Simulation summary

GeSi2 in P-3m1, no. 164 was studied in HSE06@PBE, where its calculated band-gap energy equals 1.11 eV.
Within r2SCAN, Mg2CdZn2O5 in R3m is found to have a calculated band-gap energy of 1.27 eV.
Within optB86b-vdW, AgCuRu2 in Pmmm, no. 47 is found to have a calculated band-gap energy of 0.00 eV.
Within PBE0, GaAlNP in R3m, no. 160 is found to have a calculated band-gap energy of 0.90 eV.